Relaxed structures from a DFT study of an ordered monolayer of the phosphonic acid C11H25O3P (R-PO(OH)2 → RPO3H* + H*, R = undecyl, H* on a surface anion) on bare AlN(10-10)

They can include metastable forms, forms that only their symmetry keeps from distorting, and reference structures, such as a clean host or a free molecule. Many lattices were held, and may come from another functional. Learned potentials proposed many of the starting structures, and made any amorphous part.

A slab (24 Al, 22 C, 50 H, 24 N, 6 O and 2 P atoms), relaxed in rev-vdW-DF2 with the first 24 atoms held:
128
Lattice="8.2133 4.3864 0 -2.3426 4.3864 0 0 0 48" pbc="T T F"
N 0.482 2.393 1
N 3.22 3.856 1
N 5.958 5.318 1
Al 1.306 0.851 1.201
Al 4.044 2.313 1.201
Al 6.782 3.775 1.201
Al -1.162 2.178 1.763
Al 1.576 3.64 1.763
N -2.057 3.853 1.84
Al 4.313 5.102 1.763
N 0.681 5.315 1.84
N 3.419 6.777 1.84
N -0.898 1.683 3.64
N 1.839 3.146 3.64
N 4.577 4.608 3.64
Al -0.01 0.019 3.68
Al 2.728 1.481 3.68
Al 5.466 2.944 3.68
Al 0.197 2.927 4.512
Al 2.935 4.389 4.512
N -0.699 4.605 4.535
Al 5.672 5.851 4.512
N 2.039 6.067 4.535
N 4.776 7.529 4.535
Al 1.372 0.744 6.348
N 0.469 2.414 6.326
Al 6.832 3.666 6.347
N 3.205 3.88 6.333
N 5.946 5.345 6.325
Al 4.102 2.202 6.356
Al -1.173 2.201 7.226
Al 1.557 3.665 7.224
N -2.069 3.877 7.244
Al 4.294 5.143 7.213
N 0.668 5.337 7.258
N 3.402 6.813 7.257
Al -0.007 0.024 9.028
N 1.764 3.057 9.011
N 4.662 4.646 9.001
N 7.315 6.064 9.032
Al 5.411 2.891 9.098
Al 0.481 5.85 9.101
H 2.231 3.816 9.541
H 3.755 4.699 9.504
N -0.688 4.557 9.91
Al 5.698 5.885 9.939
N 4.788 7.527 9.901
Al 0.166 2.888 9.973
N 2.035 6.099 9.987
H -0.853 4.886 10.875
H 4.617 7.831 10.874
O 0.365 2.233 11.636
O 5.959 5.427 11.631
Al 2.034 6.04 11.83
O 1.863 4.163 11.967
O 4.609 3.442 12.358
P 1.511 2.802 12.541
O 2.659 1.775 12.582
O 3.685 5.817 12.633
P 4.906 4.893 12.655
H -0.016 3.643 14.128
C 0.889 3.015 14.219
H 6.701 4.766 14.222
H 6.005 7.204 14.234
C 5.642 5.066 14.298
H 2.373 4.556 14.54
H 0.584 2.036 14.63
H 5.141 4.325 14.948
C 5.49 6.472 14.887
H 4.421 6.747 14.864
C 1.928 3.718 15.107
H 2.759 3.023 15.335
H 0.421 4.861 16.14
H -1.934 4.348 16.309
H 7.094 6.351 16.347
C 6.015 6.587 16.318
C 1.329 4.279 16.397
H 2.655 5.98 16.469
H 7.04 3.816 16.888
H 5.518 5.822 16.947
C 5.777 7.966 16.931
H 0.989 3.455 17.053
C 2.291 5.192 17.159
H 3.189 4.622 17.471
H 3.048 1.962 18.061
H 5.185 3.267 18.339
H 0.657 1.459 18.351
H -0.871 3.459 18.421
C -1.948 3.701 18.375
C 1.646 5.853 18.377
H 7.294 5.319 18.95
C 0.16 0.695 18.983
H 5.756 7.323 18.996
H 1.345 5.074 19.105
C 2.538 6.88 19.073
H 3.476 6.395 19.408
H 3.246 3.624 19.925
H 5.326 5.014 20.201
C 4.198 3.168 20.263
C 0.667 0.825 20.42
H 0.925 2.97 20.395
H -0.597 4.975 20.452
C 5.053 4.236 20.942
C 0.43 2.206 21.026
H -0.65 2.438 20.989
H 3.914 2.397 21.007
H -2.173 4.448 21.051
H 6.01 3.788 21.275
H 3.401 5.342 21.799
C 4.359 4.895 22.134
H 5.47 6.744 22.076
H 1.119 4.493 22.419
H 2.013 2.136 22.504
C 0.927 2.345 22.465
C 5.202 5.969 22.819
H 4.084 4.117 22.873
H -0.433 3.92 23.034
H 0.446 1.572 23.097
C 0.654 3.723 23.064
H 6.159 5.526 23.153
H 3.537 7.076 23.692
C 4.492 6.621 24.005
H 2.253 3.699 24.548
C 1.165 3.875 24.494
H 5.107 7.412 24.464
H 4.262 5.878 24.787
H 0.97 4.884 24.89
H 0.678 3.15 25.168

A slab (24 Al, 22 C, 50 H, 24 N, 6 O and 2 P atoms), relaxed in rev-vdW-DF2 with the first 24 atoms held:
128
Lattice="8.2133 4.3864 0 -2.3426 4.3864 0 0 0 48" pbc="T T F"
N 0.482 2.393 1
N 3.22 3.856 1
N 5.958 5.318 1
Al 1.306 0.851 1.201
Al 4.044 2.313 1.201
Al 6.782 3.775 1.201
Al -1.162 2.178 1.763
Al 1.576 3.64 1.763
N -2.057 3.853 1.84
Al 4.313 5.102 1.763
N 0.681 5.315 1.84
N 3.419 6.777 1.84
N -0.898 1.683 3.64
N 1.839 3.146 3.64
N 4.577 4.608 3.64
Al -0.01 0.019 3.68
Al 2.728 1.481 3.68
Al 5.466 2.944 3.68
Al 0.197 2.927 4.512
Al 2.935 4.389 4.512
N -0.699 4.605 4.535
Al 5.672 5.851 4.512
N 2.039 6.067 4.535
N 4.776 7.529 4.535
Al 1.374 0.745 6.348
N 0.465 2.412 6.332
Al 6.834 3.666 6.349
N 3.202 3.879 6.326
N 5.95 5.347 6.329
Al 4.1 2.203 6.353
Al -1.174 2.198 7.246
Al 1.557 3.666 7.217
N -2.064 3.879 7.24
Al 4.291 5.143 7.201
N 0.669 5.339 7.266
N 3.398 6.811 7.251
Al 0.001 0.021 9.024
N 1.772 3.061 8.999
N 4.652 4.637 8.976
Al 5.417 2.899 9.091
Al 0.475 5.848 9.11
N 7.31 6.059 9.075
H 2.248 3.817 9.521
H 3.755 4.685 9.492
N -0.679 4.551 9.922
N 4.777 7.547 9.86
Al 0.181 2.884 9.983
Al 5.655 5.876 9.959
N 2.043 6.098 9.999
H 4.697 7.879 10.843
H -0.905 4.832 10.892
O 0.624 2.338 11.622
O 5.53 5.423 11.655
Al 2.143 5.842 11.793
O 2.323 4.113 12.17
O 2.907 1.74 12.611
P 1.751 2.763 12.608
O 3.497 6.537 12.695
O 5.743 7.759 12.698
P 5.066 6.421 12.8
H 4.359 3.749 14.023
H 0.005 3.174 14.146
H 6.485 5.135 14.139
H 0.521 0.67 14.259
C 1.034 2.786 14.256
C 5.487 5.571 14.334
C 4.531 4.484 14.826
C 1.057 1.393 14.904
H 1.612 3.511 14.859
H -0.239 5.432 14.943
H 3.551 4.936 15.073
H 5.61 6.351 15.105
H 6.078 3.316 15.765
H 1.627 6.329 15.863
C 5.109 3.772 16.049
C 0.479 1.361 16.319
H -0.582 1.666 16.306
H 5.963 8.017 16.279
C 4.207 2.694 16.642
H 5.345 4.52 16.833
H 3.239 3.143 16.944
H -0.666 4.06 16.927
C -1.731 4.356 16.934
H 1.006 2.1 16.956
H 3.464 5.935 17.532
H 1.376 4.546 17.739
C 2.504 6.39 17.845
H 5.623 6.475 18.272
H 7.204 4.495 18.363
C 5.934 8.613 18.353
C 1.63 5.318 18.493
H 5.109 2.767 18.605
H 0.665 5.764 18.806
H -1.021 2.567 18.926
C 6.118 7.212 18.935
H 0.567 0.576 19.011
H 3.256 4.196 19.369
H 1.173 2.807 19.619
C 2.299 4.651 19.693
H 5.321 4.913 20.312
C 1.436 3.584 20.364
H 2.57 5.426 20.439
C 5.572 7.062 20.354
H 4.49 7.293 20.36
H 0.475 4.032 20.685
H 6.883 5.45 20.94
C 5.802 5.677 20.955
H 6.046 7.82 21.009
H 3.072 2.468 21.234
H 0.987 1.089 21.484
C 2.116 2.923 21.562
C 1.257 1.854 22.236
H 5.122 3.383 22.349
H 2.39 3.698 22.304
C 5.275 5.536 22.384
H 4.186 5.732 22.397
H 0.301 2.306 22.565
H 6.638 3.986 23.02
C 5.548 4.167 23.003
H 5.731 6.32 23.021
H 0.561 5.113 23.116
C 1.949 1.186 23.423
H -1.02 4.781 23.868
H 2.175 1.92 24.214
C 4.98 4.022 24.413
H 3.887 4.174 24.416
H 5.18 3.023 24.833
H 5.418 4.769 25.095

A slab (24 Al, 22 C, 50 H, 24 N, 6 O and 2 P atoms), relaxed in rev-vdW-DF2 with the first 24 atoms held:
128
Lattice="-7.8182 1.4622 0 -0.3952 -5.8486 0 0 0 48" pbc="T T F"
N -2.651 -4.917 1
N -7.731 -1.993 1
N -4.993 -0.531 1
Al -6.907 -3.536 1.201
Al -4.17 -2.074 1.201
Al -1.432 -0.612 1.201
Al -1.557 -3.671 1.763
N -5.19 -3.458 1.84
N -2.452 -1.996 1.84
Al -6.638 -0.746 1.763
Al -3.9 0.716 1.763
N -7.532 0.928 1.84
N -1.293 -4.165 3.64
N -6.374 -1.241 3.64
N -3.636 0.221 3.64
Al -0.405 -5.829 3.68
Al -5.485 -2.905 3.68
Al -2.747 -1.443 3.68
Al -2.936 -4.384 4.512
N -6.57 -4.168 4.535
Al -0.198 -2.921 4.512
N -3.832 -2.706 4.535
N -1.094 -1.244 4.535
Al -5.279 0.003 4.512
N -2.665 -4.89 6.339
Al -6.853 -3.645 6.344
Al -4.111 -2.183 6.342
N -7.748 -1.969 6.322
Al -1.374 -0.716 6.344
N -5.003 -0.505 6.332
Al -1.565 -3.645 7.244
N -5.201 -3.44 7.237
N -2.467 -1.964 7.246
Al -6.657 -0.721 7.221
Al -4.305 -5.114 7.252
N -7.551 0.96 7.256
Al -5.492 -2.906 9.023
Al -2.746 -1.429 9.044
N -6.388 -1.251 8.999
Al -0.415 -5.825 9.065
N -1.284 -4.156 9.051
N -3.633 0.232 9.085
N -6.556 -4.2 9.885
N -3.83 -2.705 9.869
N -1.093 -1.261 9.911
Al -5.3 -0.032 9.939
Al -2.92 -4.352 9.966
Al -8.008 -1.452 9.959
H -6.593 -3.905 10.883
H -3.957 -2.438 10.865
H -1.358 -1.072 10.911
O -7.583 -1.761 11.647
O -5.327 -0.62 11.598
O -2.52 -4.525 11.659
O -5.546 -3.054 12.378
P -6.19 -1.683 12.371
O -2.501 -1.045 12.464
P -2.421 0.395 12.887
H -4.622 -4.135 13.116
O -4.104 -4.862 13.599
H -0.551 -5.433 13.666
H -6.577 0.08 13.861
C -6.446 -1.004 14.011
C -1.53 -5.234 14.141
H -7.4 -1.399 14.401
H -4.336 -1.397 14.394
H -1.535 -4.181 14.473
H -1.514 -1.374 14.876
C -5.276 -1.306 14.965
H -5.641 -3.437 15.156
C -1.391 -0.362 15.304
H -5.136 -0.438 15.632
C -5.481 -2.56 15.809
H -2.358 -0.114 15.781
H -7.123 0.95 15.886
H -3.383 -2.979 16.109
H -6.399 -2.45 16.419
C -0.293 -0.405 16.37
C -4.288 -2.817 16.727
H -0.627 -2.501 16.771
H -0.651 -5.294 16.921
H -4.614 -4.924 17.075
H -4.089 -1.904 17.325
C -0.502 -1.563 17.351
C -4.484 -4 17.67
H -6.228 -0.417 17.807
H -1.457 -1.423 17.894
H -2.385 -4.328 18.091
H -5.427 -3.867 18.236
C -7.182 -0.292 18.354
C -3.33 -4.188 18.652
H -7.531 -2.403 18.673
H -3.275 -0.444 19.02
H -7.063 0.629 18.959
H -3.195 -3.258 19.24
C -7.392 -1.488 19.284
C -3.14 0.486 19.607
H -5.297 -1.846 19.704
H -0.518 -2.819 19.846
H -1.044 0.167 20.032
H -4.086 0.628 20.165
C -6.241 -1.71 20.266
H -6.56 -3.826 20.582
C -1.989 0.3 20.593
H -6.1 -0.796 20.876
H -2.32 -1.806 20.958
H -2.255 -4.618 21.181
C -6.461 -2.907 21.193
C -2.184 -0.877 21.546
H -4.375 -3.208 21.699
H -7.427 -2.789 21.719
H -0.087 -1.21 21.943
H -3.124 -0.742 22.115
C -5.346 -3.104 22.221
C -1.02 -1.064 22.519
H -5.263 0.625 22.498
H -5.258 -2.192 22.845
H -1.363 -3.178 22.931
C -5.567 -4.317 23.126
H -0.875 -0.13 23.095
C -1.222 -2.232 23.482
H -6.536 -4.211 23.648
H -3.473 -4.638 23.653
C -4.45 -4.516 24.15
H -2.118 -2.08 24.107
H -0.358 -2.363 24.153
H -4.37 -3.647 24.824
H -4.228 0.439 24.772

A slab (16 Al, 11 C, 25 H, 16 N, 3 O and 1 P atoms), relaxed in rev-vdW-DF2 with the first 16 atoms held:
72
Lattice="5.4756 2.9243 0 -2.3426 4.3864 0 0 0 48" pbc="T T F"
N 0.482 2.393 1
N 3.22 3.856 1
Al 1.306 0.851 1.201
Al 4.044 2.313 1.201
Al -1.162 2.178 1.763
Al 1.576 3.64 1.763
N -2.057 3.853 1.84
N 0.681 5.315 1.84
N -0.898 1.683 3.64
N 1.839 3.146 3.64
Al -0.01 0.019 3.68
Al 2.728 1.481 3.68
Al 0.197 2.927 4.512
Al 2.935 4.389 4.512
N -0.699 4.605 4.535
N 2.039 6.067 4.535
Al 1.357 0.74 6.344
Al 4.106 2.208 6.344
N 0.459 2.414 6.331
N 3.214 3.886 6.331
Al 1.563 3.662 7.217
N 0.668 5.338 7.225
Al -1.176 2.201 7.262
N -2.074 3.884 7.27
Al 2.726 1.484 9.012
N 1.84 3.143 8.999
Al -0.016 0.029 9.077
N 4.571 4.616 9.092
N -0.683 4.592 9.892
N 2.037 6.05 9.891
Al 0.222 2.938 9.956
Al 2.906 4.378 9.954
H -0.702 4.904 10.887
H 1.784 6.226 10.889
O 0.653 2.625 11.629
O 2.895 3.879 11.638
P 2.043 2.77 12.379
O 0.435 5.842 12.372
H 0.794 4.113 13.834
C 1.635 3.42 14.003
H 3.11 4.996 14.114
H 4.562 3.013 14.253
H 1.272 2.558 14.589
C 2.767 4.147 14.732
C 3.965 3.29 15.143
H 3.613 2.339 15.586
H 2.33 4.595 15.644
H -0.402 2.116 15.74
H -1.081 4.582 15.686
C 4.83 4.043 16.153
C 0.644 0.422 16.578
H -1.938 3.831 17.04
H 1.735 2.224 17.067
H 4.222 4.246 17.057
H 1.013 4.67 17.295
C 1.447 1.275 17.561
C 0.355 4.99 18.126
H 0.788 1.57 18.402
H 3.767 2.438 18.513
H 0.07 4.063 18.659
H 3.038 4.897 18.878
C 1.132 5.91 19.067
C 2.38 5.28 19.683
H 2.802 1.867 19.877
H -2.038 4.218 19.944
H 2.092 4.396 20.285
H -0.364 2.353 20.372
C 3.17 6.259 20.553
C -1.04 2.728 21.159
H 2.514 6.637 21.36
H -0.481 3.467 21.755
H 4.193 4.801 21.816

A slab (16 Al, 11 C, 25 H, 16 N, 3 O and 1 P atoms), relaxed in rev-vdW-DF2 with the first 16 atoms held:
72
Lattice="-5.0804 2.9243 0 -0.3952 -5.8486 0 0 0 48" pbc="T T F"
N -4.994 -0.531 1
N -2.256 0.931 1
Al -4.17 -2.074 1.201
Al -1.432 -0.612 1.201
Al -1.557 -3.671 1.763
N -2.452 -1.996 1.84
Al -3.9 0.716 1.763
N -4.794 2.39 1.84
N -1.293 -4.165 3.64
N -3.636 0.221 3.64
Al -0.405 -5.829 3.68
Al -2.747 -1.443 3.68
Al -2.936 -4.384 4.512
Al -0.198 -2.921 4.512
N -3.832 -2.706 4.535
N -1.094 -1.244 4.535
Al -4.113 -2.179 6.344
Al -1.375 -0.718 6.345
N -5.005 -0.503 6.333
N -2.272 0.955 6.331
Al -1.576 -3.64 7.223
N -4.803 2.409 7.241
N -2.472 -1.957 7.259
Al -3.906 0.731 7.255
Al -0.404 -5.819 9.024
N -1.298 -4.161 9.001
Al -2.751 -1.435 9.07
N -3.635 0.228 9.087
Al -0.22 -2.929 9.943
N -3.828 -2.724 9.902
N -1.08 -1.25 9.896
Al -2.911 -4.376 9.97
H -4.06 -2.517 10.896
H -1.124 -0.954 10.893
O -5.296 -0.549 11.601
O -2.069 1.168 11.643
P -1.079 -4.531 12.404
O -5.443 -2.924 12.489
H -4.887 0.618 13.702
H -2.275 -3.003 13.757
C -1.44 -3.699 13.964
C -0.227 -2.929 14.509
H -1.817 -4.452 14.679
H -4.515 -0.716 14.812
H -4.155 2.376 15.192
H -1.432 -1.367 15.387
C -0.578 -2.011 15.681
C -4.477 1.8 16.081
H -3.617 1.157 16.362
H -0.923 -2.603 16.551
H -3.632 -1.651 16.757
H -0.943 -5.356 16.949
C -5.178 -3.091 17.233
C -3.977 -2.233 17.633
H -3.132 -2.898 17.902
H -0.051 -0.743 18.112
H -2.686 0.124 18.318
H -5.092 -0.603 18.523
C -4.258 -1.28 18.795
C -3.045 -0.444 19.198
H -2.212 -1.119 19.481
H -4.613 -1.861 19.668
H -2.178 -3.907 19.777
H -4.166 1.188 20.077
C -3.314 0.531 20.346
C -2.494 -4.453 20.686
H -1.645 -5.112 20.951
H -3.633 -0.032 21.245
H -3.594 -2.794 21.58
C -2.745 -3.458 21.818
H -1.864 -2.821 22
H -2.985 -3.978 22.76

A slab (16 Al, 11 C, 25 H, 16 N, 3 O and 1 P atoms), relaxed in rev-vdW-DF2 with the first 16 atoms held:
72
Lattice="5.4756 2.9243 0 -2.3426 4.3864 0 0 0 48" pbc="T T F"
N 0.482 2.393 1
N 3.22 3.856 1
Al 1.306 0.851 1.201
Al 4.044 2.313 1.201
Al -1.162 2.178 1.763
Al 1.576 3.64 1.763
N -2.057 3.853 1.84
N 0.681 5.315 1.84
N -0.898 1.683 3.64
N 1.839 3.146 3.64
Al -0.01 0.019 3.68
Al 2.728 1.481 3.68
Al 0.197 2.927 4.512
Al 2.935 4.389 4.512
N -0.699 4.605 4.535
N 2.039 6.067 4.535
Al 1.358 0.74 6.343
Al 4.107 2.208 6.343
N 0.46 2.414 6.331
N 3.215 3.886 6.331
Al 1.564 3.662 7.217
N 0.669 5.338 7.224
Al -1.175 2.202 7.261
N -2.073 3.884 7.268
Al 2.728 1.483 9.012
N 1.842 3.142 9
Al -0.015 0.029 9.075
N -0.902 1.692 9.091
N -0.684 4.593 9.889
N 2.04 6.048 9.888
Al 0.222 2.941 9.954
Al 2.91 4.377 9.954
H -0.692 4.902 10.885
H 1.785 6.223 10.886
O 0.646 2.655 11.635
O 2.91 3.87 11.636
O 0.42 5.826 12.336
P 2.045 2.763 12.367
H 1.146 4.322 13.869
C 1.705 3.381 14.009
H 3.878 3.253 14.315
H 3.345 5.67 14.425
H 1.016 2.651 14.464
C 2.977 3.583 14.863
C 3.17 5.031 15.313
H 2.921 2.933 15.755
H 2.235 5.399 15.777
H -0.228 1.849 15.861
H -0.727 4.341 15.892
C -1.156 2.257 16.306
C -0.916 3.692 16.771
H -1.839 4.081 17.245
H 4.117 4.545 17.19
H 1.183 3.483 17.258
H 0.59 5.931 17.488
C 0.249 3.811 17.754
C 0.439 5.217 18.321
H 0.09 3.101 18.59
H 1.852 1.152 18.828
H 2.541 5.003 18.774
H 4.266 3.062 19.04
C 1.615 5.321 19.291
C 4.16 2.334 19.869
H 1.471 4.599 20.12
H -1.537 3.601 20.219
H 3.252 2.64 20.425
H 0.222 1.661 20.558
C 3.038 6.826 20.785
C 0.105 0.915 21.362
H 2.939 6.093 21.607
H 1.002 0.971 22
H 4.714 4.146 21.97

A slab (40 Al, 22 C, 50 H, 40 N, 6 O and 2 P atoms), relaxed in rev-vdW-DF2 with the first 40 atoms held:
160
Lattice="-13.2937 -1.4621 0 -0.3952 -5.8486 0 0 0 48" pbc="T T F"
N -5.389 -6.379 1
N -13.207 -4.917 1
N -2.651 -4.917 1
N -10.469 -3.455 1
N -7.731 -1.993 1
Al -12.383 -6.46 1.201
Al -9.645 -4.998 1.201
Al -6.907 -3.536 1.201
Al -4.17 -2.074 1.201
Al -1.432 -0.612 1.201
N -10.665 -6.383 1.84
Al -4.295 -5.133 1.763
N -7.927 -4.92 1.84
Al -12.113 -3.671 1.763
Al -1.557 -3.671 1.763
N -5.19 -3.458 1.84
Al -9.376 -2.209 1.763
N -13.008 -1.996 1.84
N -2.452 -1.996 1.84
Al -6.638 -0.747 1.763
N -4.031 -5.627 3.64
N -11.849 -4.165 3.64
N -1.293 -4.165 3.64
N -9.112 -2.703 3.64
N -6.374 -1.241 3.64
Al -10.961 -5.829 3.68
Al -0.405 -5.829 3.68
Al -8.223 -4.367 3.68
Al -5.485 -2.905 3.68
Al -2.747 -1.443 3.68
N -12.045 -7.092 4.535
Al -5.674 -5.846 4.512
N -9.308 -5.63 4.535
Al -2.936 -4.384 4.512
N -6.57 -4.168 4.535
Al -10.754 -2.921 4.512
Al -0.198 -2.921 4.512
N -3.832 -2.706 4.535
Al -8.017 -1.459 4.512
N -1.094 -1.244 4.535
Al -12.327 -6.571 6.343
N -5.405 -6.348 6.346
Al -9.593 -5.101 6.342
N -13.212 -4.889 6.332
N -2.66 -4.897 6.325
N -10.492 -3.429 6.331
Al -4.114 -2.176 6.344
N -7.744 -1.978 6.326
Al -1.367 -0.722 6.343
Al -6.845 -3.655 6.357
Al -7.065 -6.579 7.233
N -10.688 -6.348 7.247
Al -4.299 -5.095 7.226
N -7.955 -4.906 7.237
Al -1.566 -3.644 7.215
Al -9.392 -2.184 7.226
N -2.464 -1.966 7.241
Al -12.119 -3.654 7.263
N -5.187 -3.419 7.255
N -13.018 -1.977 7.255
Al -10.956 -5.821 9.045
Al -0.41 -5.818 9.044
N -1.295 -4.159 8.993
N -9.119 -2.692 9.001
Al -2.739 -1.471 9.042
N -4.011 -5.649 9.065
Al -8.199 -4.343 9.061
N -11.846 -4.156 9.105
Al -5.511 -2.936 9.099
N -6.383 -1.264 9.07
Al -5.746 -5.732 9.706
N -12.043 -7.098 9.913
N -9.297 -5.646 9.887
Al -2.908 -4.398 9.941
N -6.573 -4.185 9.874
N -3.819 -2.732 9.915
N -1.082 -1.259 9.903
Al -10.714 -2.906 9.985
Al -0.213 -2.942 9.966
Al -8.035 -1.493 9.972
H -12.211 -6.785 10.887
H -9.448 -5.354 10.87
H -3.833 -2.488 10.928
H -1.29 -0.999 10.888
O -2.454 -4.816 11.594
O -0.242 -3.561 11.62
O -10.224 -3.206 11.636
O -8.009 -1.925 11.655
H -7.962 -4.648 12.295
P -1.611 -3.745 12.433
O -2.366 -2.452 12.545
P -9.091 -2.604 12.605
H -12.728 -1.593 12.975
C -8.271 -4.093 13.201
H -5.927 -5.564 13.319
H -6.356 -3.134 13.591
O -9.622 -1.661 13.62
H -9.016 -4.721 13.722
H -0.882 -0.833 13.729
C -0.094 -0.072 13.864
C -1.133 -4.528 13.967
C -7.033 -3.865 14.072
H -11.704 -3.609 14.197
C -6.296 -5.187 14.298
H -0.423 -3.816 14.421
H -3.58 -0.94 14.531
H -2.025 -4.547 14.616
H -7.019 -5.946 14.656
H -4.393 -4.355 14.926
H -7.334 -3.426 15.041
H -12.045 -6.999 15.067
C -12.526 -1.82 15.099
C -12.038 -3.264 15.196
C -5.127 -5.106 15.278
H -10.25 -5.343 15.358
H -12.884 -3.912 15.491
C -4.055 -0.614 15.477
H -4.836 -1.37 15.697
H -10.041 -2.831 15.855
H -1.915 -2.334 15.864
H -13.097 -1.565 16.013
C -10.894 -3.447 16.194
H -5.501 -4.734 16.252
H -8.128 -1.051 16.323
H -2.615 -5.754 16.403
C -10.456 -4.903 16.353
C -3.023 -0.64 16.605
H -11.29 -5.499 16.77
H -8.404 -4.438 16.849
C -2.408 -2.025 16.806
H -3.218 -2.76 16.98
C -9.222 -5.072 17.241
H -0.402 -3.872 17.22
H -11.198 -3.043 17.181
C -8.734 -6.517 17.342
H -6.319 -2.61 17.27
H -3.898 -6.155 17.546
H -9.154 -1.306 17.736
H -0.57 -1.395 17.763
H -6.683 -6.032 17.851
C -1.402 -2.099 17.955
C -0.837 -3.504 18.17
C -7.101 -0.838 18.223
H -9.443 -4.685 18.257
C -6.598 -2.281 18.289
H -1.665 -4.199 18.413
H -12.074 -6.844 18.534
H -7.428 -2.939 18.602
H -4.565 -1.826 18.945
H -1.885 -1.752 18.89
H -12.235 -4.357 19.008
H -7.725 -6.332 19.248
H -5.053 -3.514 19.232
C -5.411 -2.471 19.233
C -13.065 -5.042 19.264
C -12.521 -6.457 19.465
H -13.324 -7.153 19.76
H -11.744 -6.489 20.245
H -13.49 -4.667 20.213
H -5.687 -2.213 20.269

A slab (40 Al, 22 C, 50 H, 40 N, 6 O and 2 P atoms), relaxed in rev-vdW-DF2 with the first 40 atoms held:
160
Lattice="-1.9475 10.235 0 -7.8182 1.4622 0 0 0 48" pbc="T T F"
N -2.256 0.931 1
N -7.336 3.856 1
N -4.598 5.318 1
N -1.861 6.78 1
N -6.941 9.704 1
Al -6.512 2.313 1.201
Al -3.774 3.775 1.201
Al -1.037 5.237 1.201
Al -6.117 8.161 1.201
Al -3.379 9.623 1.201
Al -1.162 2.178 1.763
N -4.794 2.39 1.84
N -2.057 3.852 1.84
Al -6.243 5.102 1.763
Al -3.505 6.564 1.763
N -7.137 6.777 1.84
N -4.399 8.239 1.84
Al -8.585 9.489 1.763
Al -5.847 10.951 1.763
N -9.48 11.163 1.84
N -0.898 1.683 3.64
N -5.979 4.608 3.64
N -3.241 6.07 3.64
N -8.321 8.994 3.64
N -5.583 10.456 3.64
Al -0.01 0.019 3.68
Al -5.09 2.944 3.68
Al -2.352 4.406 3.68
Al -7.433 7.33 3.68
Al -4.695 8.792 3.68
Al -2.541 1.465 4.512
N -6.175 1.681 4.535
N -3.437 3.143 4.535
Al -7.621 4.389 4.512
Al -4.884 5.851 4.512
N -8.517 6.067 4.535
Al -2.146 7.314 4.512
N -5.78 7.529 4.535
N -3.042 8.991 4.535
Al -7.226 10.238 4.512
N -2.27 0.953 6.326
Al -3.717 3.671 6.341
N -7.339 3.881 6.332
N -4.623 5.34 6.331
Al -8.788 6.585 6.346
N -1.869 6.797 6.326
Al -6.063 8.048 6.345
Al -3.325 9.515 6.341
N -6.955 9.731 6.348
Al -6.45 2.199 6.354
Al -3.903 0.757 7.232
Al -1.169 2.199 7.223
N -2.066 3.875 7.232
Al -3.523 6.583 7.214
N -4.42 8.263 7.242
Al -8.613 9.509 7.229
N -9.505 11.177 7.237
N -4.797 2.432 7.253
Al -6.25 5.11 7.27
N -7.144 6.799 7.27
N -0.906 1.69 9
Al -2.356 4.404 9.022
N -3.243 6.065 8.988
Al -4.684 8.775 9.042
Al -7.807 1.505 9.061
Al -5.123 2.929 9.091
N -5.99 4.614 9.11
Al -7.413 7.308 9.074
N -8.315 8.965 9.074
N -5.563 10.444 9.072
Al -7.293 10.365 9.713
N -6.182 1.675 9.874
N -3.422 3.124 9.906
N -8.515 6.046 9.9
Al -2.165 7.291 9.935
N -5.755 7.505 9.941
N -3.026 8.965 9.875
Al -2.504 1.468 9.966
Al -7.648 4.339 10.004
Al -4.842 5.828 9.974
H -3.576 3.447 10.879
H -8.711 6.34 10.874
H -5.769 7.774 10.946
H -3.228 9.215 10.863
O -2.071 1.007 11.593
O -4.303 5.439 11.617
O -2.102 6.709 11.594
O -7.803 3.932 11.691
H -9.398 11.411 12.147
P -3.444 6.509 12.453
P -0.974 1.61 12.597
O -4.201 7.797 12.578
C -7.802 1.647 13.083
H -7.206 10.737 13.1
H -1.003 4.945 13.265
H -6.024 2.837 13.477
H -2.595 9.697 13.588
O -1.584 2.385 13.703
C -6.58 1.999 13.939
H -3.37 4.694 14.001
C -2.904 5.694 13.976
H -8.712 8.003 14.036
C -1.379 5.55 14.108
C -7.599 11.029 14.101
H -5.114 9.747 14.241
H -7.05 5.411 14.501
H -8.189 10.162 14.456
H -3.861 1.875 14.675
H -3.326 6.276 14.814
H -6.912 2.353 14.932
C -4.478 1.037 15.047
C -5.534 10.041 15.221
C -0.972 4.85 15.402
C -7.301 5.964 15.428
H -6.691 6.889 15.413
H -3.103 8.72 15.439
H -1.55 3.916 15.49
H -6.153 9.183 15.552
H -5.12 4.266 15.786
H -1.843 0.89 15.876
H -4.878 1.346 16.033
C -4.399 10.267 16.221
H -1.228 5.48 16.273
C -3.498 9.047 16.421
H -8.816 9.285 16.54
H -7.507 4.171 16.604
C -6.922 5.11 16.636
C -5.433 4.78 16.716
H -4.851 5.723 16.755
H -4.102 8.198 16.8
H -9.573 11.643 17.015
H -3.237 3.129 17.064
H -4.828 10.562 17.2
C -2.332 9.306 17.376
C -9.208 9.575 17.535
H -7.229 5.628 17.565
H -6.691 8.326 17.651
H -5.629 2.96 17.868
C -5.063 3.911 17.918
H -1.963 7.239 17.903
C -3.567 3.611 18.004
H -3.008 4.566 18.065
H -7.456 10.705 18.094
H -1.342 2.011 18.303
H -2.727 9.595 18.368
C -8.031 9.841 18.474
C -7.101 8.636 18.626
H -5.394 4.413 18.848
H -7.64 7.771 19.048
H -3.719 1.759 19.113
C -3.178 2.723 19.185
C -1.675 2.452 19.259
H -6.251 8.859 19.291
H -1.137 3.414 19.351
H -8.416 10.144 19.465
H -3.517 3.191 20.13
H -1.801 0.561 20.337
C -1.282 1.531 20.412
H -8.017 2.793 20.421
H -1.551 1.973 21.385
